Computed values

Co4Rh (I4/m) | r²SCAN | lowest optical phonon at the zone centre (negative if imaginary) 174.5 cm⁻¹
CsPtO₆I (P312, no. 149) | mTASK (remark: doubtful) | hole mass (harmonic mean over directions) 9.130 m_e